DFT results

HSE06//r2SCAN+rVV10 gives the reaction NH2(surface) + 1/2 Br2(g) → Br(surface) + 1/2 N2(g) + H2(g) on AlN(10-10), with one NH2 on each top Al and one H on each top N, after replacing 4.3 NH2 per nm² by Br (0.93 nm² cell) (remark: not checked against measurements) a mean differential reaction energy over the range from zero to this coverage of -0.28 eV.

r2SCAN+rVV10 gives the reaction H2O(g) → O(surface) + H2(g) on GaAs (110) surface, bare before adsorption, with 26.6 × 10¹⁴ O atoms/cm² adsorbed (1.35 nm² surface cell) (remark: this method missed its lab check on metals; a rebuilt layer, which a real surface needn't reach) a mean differential reaction energy over the range from zero to this coverage of 0.03 eV.

r2SCAN+rVV10 gives the reaction 1/2 Cl2(g) → Cl(surface) on In0.5Ga0.5As (110) surface, bare before adsorption, with 1.4 × 10¹⁴ Cl atoms/cm² adsorbed (1.46 nm² surface cell) (remark: this method missed its lab check on metals; a rebuilt layer, which a real surface needn't reach; the alloy is an ordered stand-in) a mean differential reaction energy over the range from zero to this coverage of -1.79 eV.

r2SCAN+rVV10 gives the reaction NH2(surface) + 1/2 F2(g) → F(surface) + 1/2 N2(g) + H2(g) on β-Si3N4(10-10) with 4.5 NH2 and 4.5 NH per nm², after replacing 1.5 NH2 per nm² by F (1.32 nm² surface cell) (remark: not checked against measurements) a mean differential reaction energy over the range from zero to this coverage of -2.97 eV.

HSE06//r2SCAN+rVV10 gives the reaction OH(surface) + HBr(g) → Br(surface) + H2O(g) on hydroxylated MgO(111) (13.1 bridging OH/nm²) after OH → Br exchange at 13.1 sites per nm² (0.92 nm² surface cell) (remark: not checked against measurements; a rebuilt layer, which a real surface needn't reach) a mean differential reaction energy over the range from zero to this coverage of 0.31 eV and a mean energy change of the reaction on going from 9.8 nm⁻² to this coverage of 0.31 eV.

rev-vdW-DF2//r2SCAN+rVV10 gives the reaction 1/2 F2(g) → F(surface) on ZrN (100) surface, bare before adsorption, with 1.2 × 10¹⁴ F atoms/cm² adsorbed (0.84 nm² surface cell) (remark: not checked against measurements) a mean differential reaction energy over the range from zero to this coverage of -4.92 eV.

RPBE//r2SCAN+rVV10 predicts that the reaction HI(g) → I(surface) + 1/2 H2(g) on I/Au(100) with 0.7 I atoms nm⁻² adsorbed on the originally clean surface (1.34 nm² surface cell) (remark: r2SCAN+rVV10 missed its lab check) has a mean differential reaction energy over the range from zero to this coverage of -0.72 eV.

HSE06//r2SCAN+rVV10 gives the reaction O(surface) + H2S(g) → S(surface) + H2O(g) on initially bare tetragonal SrTiO3(001), SrO-ended, after replacing 5.0 O per nm² by S (1.21 nm² surface cell) (remark: not checked against measurements) a mean differential reaction energy over the range from zero to this coverage of -0.82 eV and a mean energy change of the reaction on going from 2.5 nm⁻² to this coverage of -0.42 eV.